At the HSE06@PBE level, a 2D slab of Mo3S4Se2 (space group Cm) (2 layers) (remark: doubtful) shows an ionization potential of 5.46 eV.